Task: estimate the rev-vdW-DF2 result for atomic I adlayer on Si-terminated CoSi2(111) (1.12 nm² of surface per periodic cell).
Answer: work function of the adsorbate-covered surface at 0.9 per nm² 5.01 eV, mean Bader charge per adsorbate at 0.9 per nm² -0.26 e, work function of the adsorbate-covered surface at 1.8 per nm² 4.88 eV, mean Bader charge per adsorbate at 1.8 per nm² -0.26 e, work function of the adsorbate-covered surface at 2.7 per nm² 4.76 eV and mean Bader charge per adsorbate at 2.7 per nm² -0.26 e

Q: What does rev-vdW-DF2 give for the CH3/C54-TiSi2(131) adlayer (Si/Ti-terminated substrate, axes a < b < c) (1.11 nm² of surface per periodic cell) (remark: the surface itself rearranges; at best metastable in rev-vdW-DF2)?
A: The work function of the adsorbate-covered surface at 11.8 per nm² is 3.85 eV and the mean Bader charge per adsorbate at 11.8 per nm² is -0.64 e.

Q: What does PBEsol on rescaled r2SCAN geometries give for a freestanding (100) thin film (t = 1.04 nm) of RuAl in No. 221 (7 atomic layers, Al-terminated on both sides, ordered Cl adlayer of 5.6 atoms/nm² on the top surface) (remark: this method missed its lab check on elements' work functions)?
A: The mean work function φ (upper and lower surfaces) is 4.09 eV.

Task: estimate the rev-vdW-DF2 result for an adlayer of AlCl on Al/Ir-terminated IrAl(110) (1.02 nm² cell).
Answer: work function of the adsorbate-covered surface at 7.8 per nm² 5.14 eV, mean Bader charge per adsorbate at 7.8 per nm² 1.04 e and work function of the adsorbate-covered surface at 8.8 per nm² 4.92 eV